BiGaSeO$_6$ [P312] was studied in r²SCAN+D3(BJ) (remark: without LO-TO splitting), where its highest zone-center phonon frequency equals 703 cm-1.

Pt$_3$Pd [I4/mmm] ((001) plane strained biaxially by +1.5%) was studied in r2SCAN, where its volume equals 15 Å³/atom.

Within PET-OMat-S (machine-learned potential), Mo$_2$PtNi [P4/mmm] is found to have a formation energy of -0.1 eV/atom.

In experiments on unstrained BeO (P63mc), the band gap is 10.6 eV. Within LDA, wurtzite BeO (+3.6% strain applied along the [1-100] axis) is found to have a computed band gap of 7.3 eV.

L12 NbZn$_3$ was studied in N12, where its lowest optical phonon at the zone centre (negative if imaginary) equals 126.6 cm⁻¹.

ScAl$_3$N$_4$ [Amm2] was studied in HSE06+BSE, where its refractive index at 589 nm with excitons equals 2.395.

Within PBEsol, NaAg2TiF7 [Cm] (remark: doubtful) is found to have a hole mass (harmonic mean over directions) of 5.559 m_e.

Within MACE-MPA-0 (machine-learned potential), CsK$_4$H$_5$ [C2/m] (remark: without LO-TO splitting) is found to have a highest zone-center phonon frequency of 795 cm-1.